First-principles data

NbWMoC3 in Amm2, no. 38
functional: LDA
remark: doubtful: it includes the strain energy of another functional's geometry
formation energy: -0.20 eV per atom

Zr2RuSi2 in P4/mbm, no. 127
functional: PET-OMat-S (machine-learned potential)
K0: 166 GPa

Ba3Lu4O9 in R3, no. 146, -2.4% (10-10) biaxial strain
functional: r2SCAN
direction-averaged in-plane stress σip (positive for tension): -5.769 GPa

CdGdPtGe2 in I-4m2, no. 119
functional: PBEsol
formation energy: -0.61 eV per atom

AlTiPt6 in P4/mmm, no. 123
functional: PBEsol
wavenumber of the lowest-lying optical phonon at the Brillouin zone centre (negative if imaginary): 87.01 1/cm
phonon-limited in-plane resistivity ρab at room temperature: 27.79 μΩ-cm
phonon contribution to the c-axis resistivity at room temperature: 26.98 μΩ-cm
electron-phonon interaction constant lambda: 0.240
electron mean free path at room temperature: 7.009 nm

Ba2GeO4 in Fddd
functional: r2SCAN
average volume per atom: 18.5 Å³ per atom

Ba2Ga2O5 in Imma, no. 74
functional: PBEsol
formation energy: -2.32 eV per atom

LaNi2Mg in R-3m, no. 166
functional: PBEsol
resistivity–mean free path product in the basal plane: 11.97 10⁻¹⁶ Ω m²
ρ0 × λ (∥ c): 22.03 10⁻¹⁶ Ω m²
Poisson's ratio (Hill): 0.315
longitudinal sound speed in the polycrystalline material: 4.141 km/s
polycrystalline transverse sound velocity: 2.151 km/s
θD from elastic constants: 268.9 K

La2CuZnN in P4/mmm, no. 123
functional: PBEsol
formation energy: -0.53 eV per atom

CrCu3 in Pm-3m, no. 221
functional: SevenNet-l3i5 (machine-learned potential)
remark: not the ground state
longitudinal sound speed in the polycrystalline material: 4.626 km/s
polycrystalline transverse sound velocity: 2.145 km/s
θD from elastic constants: 309.9 K

AuRhO2 in R-3m, no. 166
functional: LDA
K0: 207 GPa

CaIn2Ga2 in P-3m1, no. 164
functional: PBEsol
remark: doubtful: the cell is unstable against strain in DFT
elastic stiffness c11: 97.07 GPa
elastic stiffness c12: 25.70 GPa
elastic stiffness c13: 25.77 GPa
elastic stiffness c33: 53.91 GPa
elastic stiffness c44: -70.62 GPa